Calculations on dissolved Cu in ScAl (Pm-3m) (rich limits set by the pure elements or spontaneous vacancies, ignoring other compounds) with optB86b-vdW on r²SCAN geometries (remark: the same calculation in r2SCAN missed its lab check; this route is in doubt) yield a Sc-rich equilibrium activation enthalpy of diffusion via V_Al, with its most stable site as the zero of energy of 3.06 eV and an equilibrium Ea for Al-vacancy-assisted diffusion from the ground-state site, Al-rich of 4.51 eV. Calculations on In dissolved in rhodium aluminide (RhAl) (Pm-3m) (element-rich limits at μi = μi(pure element) or where a vacancy formation energy reaches zero, other compounds neglected) with optB86b-vdW on r²SCAN geometries (remark: the same calculation in r2SCAN missed its lab check) yield a Rh-rich equilibrium activation enthalpy of diffusion via V_Al, with its most stable site as the zero of energy of 1.87 eV and an equilibrium Ea for Al-vacancy-assisted diffusion from the ground-state site, Al-rich of 3.60 eV. With optB86b-vdW on r²SCAN geometries, we obtain for dissolved Sb in PtAl2 (Fm-3m) (rich limits set by the pure elements or spontaneous vacancies, ignoring other compounds) (remark: the same calculation in r2SCAN missed its lab check) a Pt-rich equilibrium activation enthalpy of diffusion via V_Al, with its most stable site as the zero of energy of 1.86 eV and an equilibrium Ea for Al-vacancy-assisted diffusion from the ground-state site, Al-rich of 4.46 eV. Calculations on dissolved Nb in CuAl2 (I4/mcm) (rich limits set by the pure elements or spontaneous vacancies, ignoring other compounds) with RPBE on r²SCAN geometries (remark: the same calculation in r2SCAN missed its lab check) yield a Cu-rich equilibrium activation enthalpy of diffusion via V_Al, with its most stable site as the zero of energy of 1.78 eV and an equilibrium Ea for Al-vacancy-assisted diffusion from the ground-state site, Al-rich of 2.00 eV. With PBEsol on r²SCAN geometries, we obtain for Sb dissolved in titanium trialuminide (TiAl₃) (I4/mmm) (element-rich limits at μi = μi(pure element) or where a vacancy formation energy reaches zero, other compounds neglected) (remark: the same calculation in r2SCAN missed its lab check; this route is in doubt) a Ti-rich equilibrium activation enthalpy of diffusion via V_Al, with its most stable site as the zero of energy of 2.52 eV and an equilibrium Ea for Al-vacancy-assisted diffusion from the ground-state site, Al-rich of 3.06 eV.